Calculated properties

crystal & case & method & remark & result \\
\hline
NiAl (CsCl prototype), Σ3 (112)[1$\bar{1}$0] symmetric tilt grain boundary, Si on Ni site & areal solute density 1/0.80 nm⁻² & DFT-r2SCAN & not checked against measurements & Rice-Wang change in work of separation per solute atom, solute at its most stable site on either fracture surface (negative if embrittling) -1.84 eV; ΔW$_{sep}$ per unit area with the solute on its preferred fracture surface, at the most stable site -0.37 J/m²; free-surface segregation energy ΔE$_{seg}$^FS in NiAl, relative to the solute on a substitutional bulk site, for the most stable site on either fracture surface (negative = segregation favored) -2.43 eV \\
Sc at the (11-21)[1-100] symmetric tilt grain boundary in hcp Ru & one solute atom per 0.84 nm² & RPBE & only its sign in r2SCAN was checked against measurements & effect of solute on work of separation, per solute atom, Rice-Wang (positive = cohesion-enhancing, negative = embrittling), without solute rearrangement to other surface sites -1.00 eV \\
N-doped Σ3 (112)[1$\bar{1}$0] symmetric tilt grain boundary of fcc Ir & areal solute density 1/0.72 nm⁻² & RPBE & only its sign in r2SCAN was checked against measurements & Rice-Wang change in work of separation per solute atom, solute at its most stable site on either fracture surface (negative if embrittling) -2.88 eV \\
Ag at the Σ27 (115)[1-10] symmetric tilt grain boundary in fcc Cu & one solute atom per 1.00 nm² & DFT-r2SCAN & only its sign was checked against measurements & Rice-Wang change in work of separation per solute atom, solute at its most stable site on either fracture surface (negative if embrittling) -0.31 eV; ΔW$_{sep}$ per unit area with the solute on its preferred fracture surface, at the most stable site -0.05 J/m² \\
interfacial Si in the Cu(111)/Ti-TiN(111) coincidence interface (Ti-terminated TiN) & one impurity atom per 0.66 nm², near-coincidence match of 4:3 surface cells, in-plane rotation 30°, misfit accommodated by straining TiN -2.4% and -2.4% & DFT-PBEsol & the same calculation in r2SCAN missed its lab check; an idealized interface, with no sites tried inside the TiN; the conductor would break within itself first & change in ideal work of separation per segregant atom, Rice-Wang thermodynamic model, segregant on the Cu fracture surface (negative if embrittling) 0.16 eV \\
Si impurity at a coherent Rh(111)–Ru(0001) interface & solute coverage 1 atom per 0.75 nm², 1:1 coincidence cell, 0° rotation, Ru strained -0.6% and -0.6% & DFT-r2SCAN & this method missed its lab check; an idealized interface, with no sites tried inside the Ru; the host has moments that may be an artifact; the conductor would break within itself first & change in ideal work of separation per segregant atom, Rice-Wang thermodynamic model, segregant on the Ru fracture surface (negative if embrittling) 0.40 eV; change in work of separation per area for cleavage that leaves the solute on ruthenium 0.09 J/m² \\
F at the coherent interface of W(001) with TiN(001) & one impurity atom per 0.80 nm², near-coincidence match of 1:1 surface cells, in-plane rotation 0°, misfit accommodated by straining TiN 5.9% and 5.9% & RPBE & the same calculation in r2SCAN missed its lab check; an idealized interface, with no sites tried inside the TiN; a lower, rearranged form isn't counted & Rice-Wang strengthening energy per solute atom (positive = strengthening, negative = embrittling), solute remaining on the TiN surface -4.98 eV \\
Ru_Si substitutional defect at the (112) symmetric [1$\bar{1}$0]-tilt grain boundary in C11b MoSi$_2$ & areal solute density 1/0.82 nm⁻² & RPBE & not checked against measurements & Rice-Wang change in work of separation per solute atom, solute at its most stable site on either fracture surface (negative if embrittling) 0.02 eV \\
Cl substituting for Ni at the coincidence interface of NiAl(110) with Ta-terminated WC-type TaN(0001) & one solute atom per 1.51 nm², matched at 13:20 surface cells, rotated by 16.1°, TaN strained by 1.5% and -0.6% & DFT-r2SCAN & this method missed its lab check; an idealized interface, with no sites tried inside the TaN; the host has moments that may be an artifact; the conductor would break within itself first & Rice-Wang strengthening energy per solute atom (positive = strengthening, negative = embrittling), solute remaining on the NiAl surface -3.47 eV; change in Griffith work of interfacial separation due to the solute, per unit area, solute on the NiAl free surface after cleavage -0.37 J/m² \\
Cl substituting for Mo at the coincidence interface of tetragonal MoSi2(110) with bcc Ta(110) & solute coverage 1 atom per 1.06 nm², 3:7 coincidence cell, 24.7° rotation, Ta strained 1.4% and -3.1% & DFT-PBEsol & the same calculation in r2SCAN missed its lab check; an idealized interface, with no sites tried inside the Ta; a lower, rearranged form isn't counted; the conductor would break within itself first & change in ideal work of separation per segregant atom, Rice-Wang thermodynamic model, segregant on the Ta fracture surface (negative if embrittling) -4.92 eV \\
S substituting for Al at the coincidence interface of RuAl(110) with Ti-terminated TiN(111) & one impurity atom per 1.64 nm², near-coincidence match of 13:21 surface cells, in-plane rotation 11.3°, misfit accommodated by straining TiN 1.7% and -1.2% & DFT-r2SCAN & this method missed its lab check; an idealized interface, with no sites tried inside the TiN; the conductor would break within itself first & Rice-Wang strengthening energy per solute atom (positive = strengthening, negative = embrittling), solute remaining on the RuAl surface -0.22 eV; change in Griffith work of interfacial separation due to the solute, per unit area, solute on the RuAl free surface after cleavage -0.02 J/m² \\
O solute atom at the [1$\bar{1}$0]-axis Σ3 symmetric tilt CSL boundary on the (111) plane of bcc W & areal solute density 1/0.70 nm⁻² & DFT-r2SCAN & only its sign was checked against measurements & Rice-Wang change in work of separation per solute atom, solute at its most stable site on either fracture surface (negative if embrittling) -1.09 eV; ΔW$_{sep}$ per unit area with the solute on its preferred fracture surface, at the most stable site -0.25 J/m² \\
S substituting for Ti at the metastable form of the coincidence interface of C54 TiSi2(001) with N-terminated wurtzite AlN(000-1) & one solute per 0.79 nm² of interface, 4:9 surface-cell match, rotation angle 0.1°, AlN under 2.5% and 1.9% in-plane strain, a shortest, c longest & DFT-r2SCAN & this method missed its lab check; an idealized interface, with no sites tried inside the AlN; the clean interface may be only metastable; the fracture surfaces are metastable; the conductor would break within itself first & Rice-Wang strengthening energy per solute atom (positive = strengthening, negative = embrittling), solute remaining on the TiSi$_2$ surface -1.41 eV; change in Griffith work of interfacial separation due to the solute, per unit area, solute on the TiSi$_2$ free surface after cleavage -0.29 J/m² \\
C substituting for Si at the coincidence interface of tetragonal MoSi2(110) with Si-terminated 3C-SiC(111) & one impurity atom per 0.71 nm², near-coincidence match of 4:9 surface cells, in-plane rotation 0.1°, misfit accommodated by straining SiC -2% and -2.3% & DFT-r2SCAN & this method missed its lab check; an idealized interface, with no sites tried inside the SiC; a lower, rearranged form isn't counted; may not be fully relaxed & Rice-Wang strengthening energy per solute atom (positive = strengthening, negative = embrittling), solute remaining on the MoSi$_2$ surface 0.40 eV; change in Griffith work of interfacial separation due to the solute, per unit area, solute on the MoSi$_2$ free surface after cleavage 0.09 J/m² \\
Si at an Al site of the [1$\bar{1}$0] Σ9 (221) symmetric tilt grain boundary in RuAl with the CsCl structure & areal solute density 1/0.80 nm⁻² & DFT-r2SCAN & not checked against measurements & effect of solute on work of separation, per solute atom, Rice-Wang (positive = cohesion-enhancing, negative = embrittling), without solute rearrangement to other surface sites 0.27 eV; change in work of separation per unit area (solute left in its as-cleaved position) 0.05 J/m²; surface binding energy of the solute with respect to a substitutional site in bulk RuAl, solute left in place on cleavage, negative for binding -0.05 eV \\
P at the coincidence interface of Mo(110) with Ta-terminated WC-type TaN(0001) & one solute atom per 1.05 nm², matched at 15:14 surface cells, rotated by 0.4°, TaN strained by 1.4% and -0.7% & DFT-PBEsol & the same calculation in r2SCAN missed its lab check; an idealized interface, with no sites tried inside the TaN & change in ideal work of separation per segregant atom, Rice-Wang thermodynamic model, segregant on the Mo fracture surface (negative if embrittling) -1.49 eV \\
interstitial O at the (211) twin boundary in θ-CuAl2 & areal solute density 1/0.74 nm⁻² & DFT-r2SCAN & not checked against measurements & Rice-Wang change in work of separation per solute atom, solute at its most stable site on either fracture surface (negative if embrittling) -0.20 eV; ΔW$_{sep}$ per unit area with the solute on its preferred fracture surface, at the most stable site -0.04 J/m²; E$_{seg}$^FS (interstitial in bulk CuAl$_2$ → lowest-energy site on either fracture surface, negative = bound) -0.60 eV \\
Ti segregated to the coincidence interface between Mo(110) and N-terminated wurtzite AlN(000$\bar{1}$) & one impurity atom per 0.84 nm², near-coincidence match of 6:5 surface cells, in-plane rotation 19.5°, misfit accommodated by straining AlN 1.4% and -0.6% & DFT-PBEsol & the same calculation in r2SCAN missed its lab check; an idealized interface, with no sites tried inside the AlN & change in ideal work of separation per segregant atom, Rice-Wang thermodynamic model, segregant on the Mo fracture surface (negative if embrittling) 0.49 eV \\
boron at the coincidence interface of iridium (111) with silicon-terminated 3C-SiC(111) & one impurity atom per 0.77 nm², near-coincidence match of 4:3 surface cells, in-plane rotation 30°, misfit accommodated by straining SiC 1.9% and 1.9% & DFT-PBEsol & the same calculation in r2SCAN missed its lab check; an idealized interface, with no sites tried inside the SiC; the conductor would break within itself first & change in ideal work of separation per segregant atom, Rice-Wang thermodynamic model, segregant on the Ir fracture surface (negative if embrittling) -0.04 eV \\
P at the coincidence interface of Ru(0001) with Si-terminated 3C-SiC(111) & one solute atom per 0.76 nm², matched at 4:3 surface cells, rotated by 30°, SiC strained by 1.4% and 1.4% & DFT-r2SCAN & this method missed its lab check; an idealized interface, with no sites tried inside the SiC & change in ideal work of separation per segregant atom, Rice-Wang thermodynamic model, segregant on the Ru fracture surface (negative if embrittling) -1.62 eV; change in work of separation per area for cleavage that leaves the solute on ruthenium -0.34 J/m² \\
S at the Mo(001)/TiN(001) coincidence interface & one impurity atom per 0.79 nm², near-coincidence match of 8:9 surface cells, in-plane rotation 45°, misfit accommodated by straining TiN -0.7% and -0.7% & DFT-PBEsol & the same calculation in r2SCAN missed its lab check; an idealized interface, with no sites tried inside the TiN & Rice-Wang strengthening energy per solute atom (positive = strengthening, negative = embrittling), solute remaining on the TiN surface 0.84 eV \\
Cl substituting for Ni at the (101) twin boundary in MnP-type NiSi & one solute atom per 1.01 nm² & RPBE & not checked against measurements; the fracture surfaces are metastable & Rice-Wang change in work of separation per solute atom, solute at its most stable site on either fracture surface (negative if embrittling) -3.75 eV \\
substitutional Cu on the Si sublattice at the Σ5 (310)/[001] STGB in fluorite NiSi$_2$ & areal solute density 1/0.92 nm⁻² & DFT-r2SCAN & not checked against measurements; the fracture surfaces are metastable; the cut leaves faces that lie above the crystal's plain ones & effect of solute on work of separation, per solute atom, Rice-Wang (positive = cohesion-enhancing, negative = embrittling), without solute rearrangement to other surface sites 1.21 eV; change in work of separation per unit area (solute left in its as-cleaved position) 0.21 J/m²; surface binding energy of the solute with respect to a substitutional site in bulk NiSi$_2$, solute left in place on cleavage, negative for binding 1.61 eV \\
interstitial O at the Σ11 (113)[1$\bar{1}$0] symmetric tilt grain boundary in fluorite CoSi$_2$ & areal solute density 1/0.94 nm⁻² & DFT-r2SCAN & not checked against measurements; the host has moments that may be an artifact; the fracture surfaces are metastable & effect of solute on work of separation, per solute atom, Rice-Wang (positive = cohesion-enhancing, negative = embrittling), without solute rearrangement to other surface sites 0.21 eV; change in work of separation per unit area (solute left in its as-cleaved position) 0.04 J/m²; interstitial-solute surface segregation energy, bulk CoSi$_2$ reference, as-cleaved solute position (negative for favorable segregation) -0.95 eV \\